Calculated properties

compound & symmetry & case & functional & mean As 3d5/2 binding energy with a core hole [eV] & range of the As 3d5/2 binding energies over the sites [eV] \\
\hline
trigonal Ti4Hf15C16As4 & #164 & element: As & r²SCAN, with a core hole & 40.48 & 0.71 \\